First-principles data

* cubic perovskite potassium trifluoroferrate(II), Ba_K defect, substituted fraction x = 1/8: r2SCAN meta-GGA spin polarization P close to the Fermi level -99.90 %, total magnetic moment per cell 31 μB, maximum local spin moment 3.496 μB